Calculations on VRuPt2 (space group P4/mmm, No. 123) with r²SCAN (remark: doubtful) yield a DOS within ~0.4 eV of EF of 0.784 states/eV per atom, a near-EF spin polarization of 33.98 % and a maximum spin magnetic moment on a single atom of 1.164 μ_B.

Calculations on Sr3Ag2Sn2P4 (space group P-3m1) (on the lattice of Sr3Ag2Zn2P4) with HSE06 yield a DOS within ~0.4 eV of EF of 0.102 states/eV per atom.

Calculations on Y6Pd2LiZn3 (space group I4mm, No. 107) with BLYP yield a DOS within ~0.4 eV of EF of 0.767 states/eV per atom.

With HSE03, we obtain for LaHgHfAs3 (space group P21/m) a DOS within ~0.4 eV of EF of 0.204 states/eV per atom.